Calculated properties

adsorbate-free Pt(111), surface Pt atom (bonded to 9 Pt, and to Cl of the adsorbate; 0.1 Å above the adsorbate-free surface's top heavy atom) beside intact adsorbed MoO2Cl2, θ = 0.94 nm⁻² / r2SCAN on r2SCAN+rVV10 geometries (remark: partly dissociated, with a bond stretched by over 18%) / Bader charge of Pt (ground state): 0.11 e / Bader charge of Pt (with the core hole, counting its charge): 0.13 e
Pt interstitial in a-WSi$_2$, geometry-optimized from the largest cavities, site average / r2SCAN meta-GGA (remark: a learned potential made the glass) / Bader charge of Pt (at rest): -1.56 e / Bader volume of Pt (at rest): 20.5 Å³ / magnetic moment of Pt (at rest): 0 μB / distance from Pt to its nearest atom (at rest): 2.38 Å
Al$_3$Ni$_2$ (space group P-3m1, no. 164), vacancy-mediated platinum diffusion, substitutional on the Al site, paired with V_Al / r2SCAN meta-GGA (remark: in the lowest pair an atom of Ni has filled the Al vacancy and left its own site empty) / Bader charge of Pt (in the lowest state): -2.09 e / magnetic moment of Pt (in the lowest state): 0 μB / relaxation volume (in the lowest state): -7.6 Å³ / shortest Pt-Al distance (in the lowest state): 2.52 Å / shortest Pt-Ni distance (in the lowest state): 2.55 Å